| Formula | Space group | Case | Functional | Remark | Mean transverse strain [%] |
|---|---|---|---|---|---|
| wurtzite GaP | P63mc | +2.4% uniaxial strain along [11-20] | PBEsol | - | -0.528 |
| HfN₆Nb₂V₃ | P3m1 | uniaxial strain ε = +1% along [112̄0] | PBE | - | -0.225 |
| Zn2SeS | P3m1 | +1% uniaxial strain along [11-20] | PBEsol | - | -0.295 |
| AlAs₃Ga₂ | P3m1 | uniaxial strain ε = +2% along [112̄0] | PBEsol | - | -0.500 |
| Mo2Se3Te | P3m1 | -2.4% uniaxial strain along [11-20] | PBE+D3(BJ) | - | 0.434 |
| AgC₂KMo₂ | P6̄m2 | uniaxial strain ε = +1.5% along [0001] | PBE | - | -0.286 |
| CuMnSb | I-4m2 | -1% uniaxial strain along [001] | PBEsol | - | 0.369 |
| FeNiPt₂ | P4/mmm | uniaxial strain ε = +2.4% along [001] | PBE | - | -0.727 |
| MgMnGe | P4/nmm | -0.75% uniaxial strain along [001] | PBE | - | 0.168 |
| C40 TaSi2 | P6422 | -3% uniaxial strain along [1-100] | r²SCAN | - | 0.480 |
| Al₂CNTi₄ | P3̄m1 | uniaxial strain ε = -1% along [11̄00] | PBEsol | - | 0.199 |
| Hf3NbFe8 | P3m1 | -1.6% uniaxial strain along [0001] | PBE | - | 0.449 |
| tetragonal OSZr | P4/nmm | uniaxial strain ε = +2% along [110] | PBEsol | - | -0.502 |
| CuPt-ordered GaP₀.₅As₀.₅ | R3m | uniaxial strain ε = +1.5% along [0001] | PBE | - | -0.245 |
| wurtzite AlP | - | uniaxial strain ε = +1% along [11̄00] | PBE | - | -0.244 |
| TaPbSe2 | P-6m2 | -3% uniaxial strain along [11-20] | PBEsol | - | 0.630 |
| BaBiNaO₆Zr | P4/nmm | uniaxial strain ε = -1% along [110] | r²SCAN | - | 0.194 |
| CHf₂N | R3̄m | uniaxial strain ε = +1.5% along [0001] | PBEsol | - | -0.336 |
| Ga3AlAs4 | P3m1 | +3.6% uniaxial strain along [0001] | r²SCAN | - | -0.502 |
| hcp Re | P6₃/mmc | uniaxial strain ε = -0.8% along [11̄00] | PBE | - | 0.234 |
| S₂Se₂TaW | P3m1 | uniaxial strain ε = +1.5% along [112̄0] | PBE+D3(BJ) | - | -0.275 |
| CuMgZn | Imma | uniaxial strain ε = +1.2% along [100] | LDA | doubtful | -0.232 |
| Cd₆S₂Se₃Te | P31m | uniaxial strain ε = +2.4% along [0001] | PBEsol | - | -0.747 |
| ordered Cd₀.₅Hg₀.₅Te | P3m1 | uniaxial strain ε = -2% along [112̄0] | r²SCAN | - | 0.659 |
| AlAsInSb | P3m1 | uniaxial strain ε = -1% along [112̄0] | LDA | - | 0.266 |
| NbMoN2 | P-3m1 | -1% uniaxial strain along [0001] | PBE | - | 0.251 |
| O₄Sn₃Zn | I4mm | uniaxial strain ε = -1% along [001] | PBE+D3(BJ) | - | 0.062 |
| ordered InP₀.₅As₀.₅ | P4̄m2 | uniaxial strain ε = +3% along [001] | PBEsol | - | -0.993 |
| CdMg₃S₃Se₃Zn₂ | P31m | uniaxial strain ε = -2.4% along [0001] | PBEsol | - | 0.723 |
| CoCuNi | P3m1 | uniaxial strain ε = -3% along [11̄00] | PBE | - | 0.995 |
| VSn2 | P6422 | +2.4% uniaxial strain along [0001] | PBEsol | - | -0.515 |
| N₃NbTa₂ | P3 | uniaxial strain ε = -2.4% along [112̄0] | r²SCAN | - | 0.640 |